- trigonal AlNiTlF6 [P312], biaxially strained by +2.4% in the (0001) plane: RS-DDH (remark: doubtful: the k-points may have missed a band edge, or a crossing of bands) calculated E_gap 8.13 eV
- monoclinic Cd7SnSe4Te4 [Pm]: HSE06 calculated E_gap 0.00 eV
- monoclinic In2Cu2Te3S [C2], +1.6% axial strain in the [001] direction: PBEsol (remark: doubtful: the gap is so narrow that the bands may be crossed or inverted) calculated E_gap 0.10 eV
- BaFeS2O8 [P-3m1], +0.75% uniaxial strain along [0001]: HSE06 calculated E_gap 3.85 eV